Calculated properties

crystal & space group & system & method & DOS within ~0.4 eV of E$_F$ [states/eV per atom] \\
\hline
NbWS2Se2 & P-6m2 & Ta substituting for Nb, 1 in 4 & GFN1-xTB (tight binding) & 0.538 \\